Computed values

The reaction P=O + H2 → P(H)-OH of one molecule with one P=O bond in phosphosilicate glass with one P to eight Si (modelled as Si32P4O74) (at one 1.45 Å bond picked for a low product, with the attacked P bonded to 4 O, and the double bond's O to 1 P) was studied in rev-vdW-DF2 on r2SCAN+rVV10 geometries (remark: barely checked against measurements; the glass is a bond-switching model; other bonds change too; probably about 0.2 eV too low, to judge by coupled cluster on molecules; the highest of 2 saddles; a higher saddle may lie on the way), where its reaction barrier measured from the free molecule and the empty glass equals 1.67 eV and its activation energy E_a from the lowest-energy pre-reaction state at the bond equals 1.76 eV.